Simulation summary

The etch step (*O)3Si(NH2) + HF(g) + H2O(g) → (*O)3SiF + H2O(g) + NH3(g) (HF replacing NH2, with H2O as the proton's relay) on (101) surface of α-cristobalite SiO2 with a single-silanol density of 4.9 nm⁻² (1.63 nm² cell) was studied in HSE06-D3(BJ)//r²SCAN+rVV10 with a ωB97M-V cluster correction (remark: not checked against measurements; a proton is already shared or passed in the adsorbed state; other bonds change too), where its energy change on co-adsorbing the two unreacted molecules (negative means bound) equals -1.47 eV.
Within HSE06-D3(BJ)//r²SCAN+rVV10 with a CCSD(T) cluster correction, the etch step (*N)2(*NH)Si(OH) + HF(g) + HF(g) → (*N)(*NH)SiF(OH) + *NH + HF(g) (HF breaking the Si-N back bond (to *N), with a second HF as the proton's relay) on β-Si3N4(0001) slab capped with 6.0 OH/nm² and 6.0 NH/nm² (1.50 nm² cell) (remark: not checked against measurements; the surface is metastable, as it has a lower form) is found to have an energy change on co-adsorbing the two unreacted molecules (negative means bound) of -0.98 eV, a relative energy of the separated products (separated reactants = 0) of 0.06 eV and a reaction energy before product desorption (relative to isolated reactants) of -0.43 eV.